First-principles data

Within PBEsol ΔSCF on r2SCAN+rVV10 geometries, an N atom (bonded to 2 H and C, and to W of the surface) of intact adsorbed BuNH2 on clean W(110) surface (at a coverage of 0.88/nm²) (remark: its lab check passed, but had no case like this) is found to have a binding energy of the N 1s photoemission line (zero at the Fermi level, calibrated using one measured line) of 400.02 eV.

Within PBEsol ΔSCF on r2SCAN+rVV10 geometries, an N atom (in C9H17N2Zr; bonded to 2 C and Zr; N-C 1.44 Å, N-Zr 2.08 Å) of the adsorbed product of the step O-H* + ZrCp(NMe2)3 → O-Zr(C5H5)(NMe2)2* + HNMe2 on hydroxylated m-HfO<sub>2</sub>(-111) surface with terminal OH, bridging OH and H<sub>2</sub>O coverages of 2.3, 2.3 and 2.3 nm⁻² (at a coverage of 0.76/nm²) (remark: its lab check passed, but had no case like this; the product may have lower forms) is found to have a N 1s core-level binding energy (CLBE, from the surface's pre-adsorption vacuum level, aligned to one measured peak) of 402.48 eV.

An N atom (bonded to 2 C and Sn; one of 2 alike) of intact adsorbed Sn(NMe2)4 on hydroxyl-covered monoclinic ZrO<sub>2</sub>(-111) with a bridging OH density of 4.5 × 10¹⁴ cm⁻² (at a coverage of 0.75/nm²) was studied in r2SCAN ΔSCF on r2SCAN+rVV10 geometries (remark: its lab check passed, but had no case like this; a bond of the surface opens), where its N 1s core-level binding energy (CLBE, from the surface's pre-adsorption vacuum level, aligned to one measured peak) equals 402.08 eV.

Within PBEsol ΔSCF on r2SCAN+rVV10 geometries, an N atom (bonded to H, and to Si of the surface) of intact adsorbed NH on Si0.5Ge0.5(100)-(2×1), with one H on each dimer atom (coverage 0.82 per nm²) (remark: one random arrangement of the alloy; at best metastable, as a reacted form is lower; a bond of the surface opens) is found to have a N 1s core-level binding energy (CLBE, from the surface's pre-adsorption vacuum level, aligned to one measured peak) of 400.68 eV.

Within PBEsol ΔSCF on r2SCAN+rVV10 geometries, an N atom (bonded to 2 C and Zr; one of 2 alike) of intact adsorbed Zr(NMe2)4 on bare Ge(100) slab with p(2×2) dimer buckling (at a coverage of 0.78/nm²) (remark: its lab check passed, but had no case like this) is found to have a N 1s core-level binding energy (CLBE, from the surface's pre-adsorption vacuum level, aligned to one measured peak) of 403.10 eV.

An N atom (bonded to 2 C and Hf, and to Pt of the surface; one of 3 alike) of intact adsorbed HfCp(NMe2)3 on bare Pt(111) (coverage 0.94 per nm²) was studied in r2SCAN ΔSCF on r2SCAN+rVV10 geometries (remark: its lab check passed, but had no case like this), where its binding energy of the N 1s photoemission line (zero at the Fermi level, calibrated using one measured line) equals 398.76 eV.

A surface N atom (bonded to 3 Si, and to Ta of the adsorbate; level with the adsorbate-free surface's top heavy atom) beside intact adsorbed Ta(NtBu)(NEt2)3 on pristine (0001) facet of β-phase Si<sub>3</sub>N<sub>4</sub> (at a coverage of 0.67/nm²) was studied in HSE06 ΔSCF on r2SCAN+rVV10 geometries (remark: its lab check passed, but had no case like this; the surface is metastable, as it has a lower form), where its N 1s core-level binding energy (CLBE, from the surface's pre-adsorption vacuum level, aligned to one measured peak) equals 403.45 eV and its N 1s BE shift from the substrate signal equals 0.79 eV.

An N atom (in C8H24N4Ta; bonded to 2 C and Ta; N-C 1.45 Å, N-Ta 2.03 Å) of the adsorbed product of the step O-H* + Ta(NMe2)5 → O-Ta(NMe2)4* + HNMe2 on hydroxylated wurtzite ZnO(0001), with 5.6 bridging OH per nm² (coverage 0.92 per nm²) was studied in r2SCAN ΔSCF on r2SCAN+rVV10 geometries (remark: its lab check passed, but had no case like this; the slab has an unscreened polarization field; the slab's own field lowers the top's lines by roughly 0.2 eV against the substrate's; the product may have lower forms), where its N 1s core-level binding energy (CLBE, from the surface's pre-adsorption vacuum level, aligned to one measured peak) equals 400.69 eV.

A surface N atom (bonded to H and 3 Ti, and to B of the adsorbate; donating 2 H bonds to N; 0.2 Å above the adsorbate-free surface's top heavy atom) beside intact adsorbed BF3 on TiN(111) with a complete NH monolayer at the would-be N positions (at a coverage of 1.08/nm²) was studied in PBEsol ΔSCF on r2SCAN+rVV10 geometries (remark: its lab check passed, but had no case like this; an idealized termination), where its binding energy of the N 1s photoemission line (zero at the Fermi level, calibrated using one measured line) equals 397.28 eV and its N 1s BE shift from the substrate signal equals -0.15 eV.

Within r2SCAN ΔSCF on r2SCAN+rVV10 geometries, an N atom (in H8NSi3; bonded to 3 Si, and to Ga of the surface) of reacted trisilylamine (split into H8NSi3 (on Ga and O) and H (on Ga)) on pristine (010) facet of β-phase Ga<sub>2</sub>O<sub>3</sub> (at a coverage of 0.73/nm²) (remark: its lab check passed, but had no case like this; the surface is metastable, as it has a lower form; other products may be lower) is found to have a N 1s core-level binding energy (CLBE, from the surface's pre-adsorption vacuum level, aligned to one measured peak) of 404.99 eV.

An N atom (bonded to 2 C and Si, and to Mo of the surface) of intact adsorbed SiH2(NMe2)2 on clean Mo(110) surface (at a coverage of 0.89/nm²) was studied in RPBE ΔSCF on r2SCAN+rVV10 geometries (remark: its lab check passed, but had no case like this), where its binding energy of the N 1s photoemission line (zero at the Fermi level, calibrated using one measured line) equals 398.91 eV.

Within HSE06 ΔSCF on r2SCAN+rVV10 geometries, an N atom (bonded to 2 H and C, and to In of the surface; donating an H bond to O) of intact adsorbed aniline on (111)-oriented bixbyite In<sub>2</sub>O<sub>3</sub> with a bare surface (at a coverage of 0.56/nm²) is found to have a N 1s core-level binding energy (CLBE, from the surface's pre-adsorption vacuum level, aligned to one measured peak) of 405.45 eV.

Within r2SCAN ΔSCF on r2SCAN+rVV10 geometries, an N atom (in C8H26HfN4; bonded to H, 2 C and Hf; donating an H bond to O; one of 2 alike) of reacted Hf(NMe2)4 (turned into C8H26HfN4 (with H2 from the slab, on O)) on amorphous Ta<sub>2</sub>O<sub>5</sub> with 4.7 OH groups/nm² (at a coverage of 0.79/nm²) (remark: its lab check passed, but had no case like this; one small patch, and a learned potential made the glass; the surface is metastable, as it has a lower form; other products may be lower) is found to have a N 1s core-level binding energy (CLBE, from the surface's pre-adsorption vacuum level, aligned to one measured peak) of 404.84 eV.

Within HSE06 ΔSCF on r2SCAN+rVV10 geometries, an N atom (in C4H13N2Si; bonded to 2 C and Si) of the adsorbed product of the step O-H* + SiH(NMe2)3 → O-SiH(NMe2)2* + HNMe2 on (0001) face of alpha-phase Al<sub>2</sub>O<sub>3</sub>, hydroxylated to 5.1 terminally bound and 5.1 bridge-bonded OH per nm² (at a coverage of 0.73/nm²) (remark: its lab check passed, but had no case like this; the product may have lower forms) is found to have a N 1s core-level binding energy (CLBE, from the surface's pre-adsorption vacuum level, aligned to one measured peak) of 403.93 eV.

Within r2SCAN ΔSCF on r2SCAN+rVV10 geometries, an N atom (in C6H18N3Ti; bonded to 2 C and Ti) of the adsorbed product of the step Ti(NMe2)4 → Ti(NMe2)3* + NMe2* on clean Pd(111) surface (at a coverage of 0.95/nm²) (remark: its lab check passed, but had no case like this; the product may have lower forms) is found to have a binding energy of the N 1s photoemission line (zero at the Fermi level, calibrated using one measured line) of 397.77 eV.

A surface N atom (bonded to 2 H and 2 Si; donating an H bond to N, donating an H bond to O, donating an H bond to S; 2.1 Å below the adsorbate-free surface's top heavy atom) beside reacted MeSO3H (split into CH3O3S (with no bond to the surface) and H (on N)) on a-Si<sub>2</sub>N<sub>2</sub>O with 1.7 NH<sub>2</sub>/nm², 3.4 OH/nm² and 3.4 NH/nm² (at a coverage of 0.85/nm²) was studied in r2SCAN ΔSCF on r2SCAN+rVV10 geometries (remark: its lab check passed, but had no case like this; one small patch, and a learned potential made the glass; the surface is metastable, as it has a lower form; other products may be lower), where its N 1s core-level binding energy (CLBE, from the surface's pre-adsorption vacuum level, aligned to one measured peak) equals 404.31 eV, its N 1s BE shift from the substrate signal equals 2.11 eV, its initial-state term of ΔE<sub>B</sub>(N 1s) relative to the substrate line equals 1.62 eV and its relaxation contribution to the N 1s chemical shift with respect to the substrate peak equals 0.49 eV.